Calculations on MgGeN₂ (112̄0) (P3m1) (thickness t = 6.5 Å) with PBE+D3(BJ) yield an ionization energy of 4.86 eV. Calculations on the (11-20) surface of AlBN2 (R3m) (11.4 Å film) with DFT (r2SCAN) (remark: doubtful: the cells may differ in a second way, such as a distortion that only some of them made, so their differences needn't come from the stated change) yield an ionization energy of 5.32 eV. Calculations on a sheet of Ge₂TeSe with PW91 yield an ionization energy of 4.39 eV. Calculations on AlInAsSb (112̄0) (P3m1) (thickness t = 4.3 Å) with DFT (PBEsol) yield an ionization energy of 5.32 eV. Calculations on zinc blende CdSe (110) (thickness t = 8.6 Å) with DFT (PBEsol) yield an ionization energy of 5.70 eV. In experiments on CdSe (wurtzite, P63mc), the ionisation energy is 6.62 eV ((110) face, photothreshold). With DFT (PBE), we obtain for SnHfO₄ (100) (Cmmm) (thickness t = 10.1 Å) an ionization energy of 7.23 eV. With DFT (PBEsol), we obtain for w-AlN (112̄0) (thickness t = 6.3 Å) an ionization energy of 5.90 eV. As measured, AlN (P63mc) has an ionisation energy of 9.5 eV (air-exposed epitaxial film, unchanged after sputter and anneal, synchrotron ARUPS). Calculations on AlNO₄ (100) (P2₁) (thickness t = 11.6 Å) with PBE+D3 yield an ionization energy of 7.59 eV.